{"formula": "Pd3AuBi6Sb2", "sg": "R-3", "xc": "SevenNet-0 (machine-learned potential)", "lowest zone-center optical phonon frequency (negative if imaginary) [cm-1]": 16.26}
{"formula": "tetragonal Ca4CdHg3Ge4", "sg": "I-42m", "xc": "PBEsol", "volume [Å3/atom]": 23.2}
{"formula": "tetragonal WCo3", "sg": "I4/mmm", "case": "(100) surface, 7.1 Å film", "xc": "PBEsol", "specific surface energy [J/m²]": 3.53}
{"formula": "tetragonal MgTiCu4", "sg": "P4/mmm", "case": "neutral point defect V_Cu (14-fold site), 24-atom cell", "xc": "BLYP", "DOS within ~0.4 eV of EF [states/eV per atom]": 0.593, "spin polarization near EF [%]": 8.46, "largest single-site spin moment (m_max) [μB]": 0.468}
{"formula": "Sc8C5", "sg": "C2/m", "case": "neutral C vacancy (site 2 of 3), 26-atom cell", "xc": "r2SCAN+D3(BJ)-ATM", "DOS within ~0.4 eV of EF [states/eV per atom]": 0.662}
{"formula": "Zr3RuAl3Ge2", "sg": "P31m", "xc": "BEEF-vdW", "DOS within ~0.4 eV of EF [states/eV per atom]": 0.555}
{"formula": "monoclinic HfTi4MoN6", "sg": "C2/m", "case": "neutral point defect Hf_Ti (site 2 of 2), 36-atom cell, from the pure elements", "xc": "r²SCAN", "remark": "doubtful", "energy of formation [eV]": 0.14}
{"formula": "orthorhombic CsAc2F7", "sg": "Cmmm", "case": "(100) surface, 15.5 Å film", "xc": "r2SCAN+SOC", "remark": "doubtful: it includes the strain energy of another functional's geometry", "specific surface energy [J/m²]": 0.39}